DFT results

| Crystal | Case | Theory | Remark | Quadrupole coupling C_Q of ¹⁷O [MHz] |
|---|---|---|---|---|
| am-InGaZnO$_4$ | O atom (bonded to 3 In and 1 Zn; 2.80 Å from the defect) at an O vacancy holding two H (charge +2; as one H on metal and a hydroxyl; the missing O was bonded to 3 In and 1 Ga; nearest metals In at 2.1 Å, In at 2.2 Å, Ga at 2.3 Å, In at 2.4 Å and Ga at 3.4 Å) | LAK on r2SCAN geometries | such values missed their lab check; a learned potential made the glass; the sign means little, as η is near 1 | -0.94 |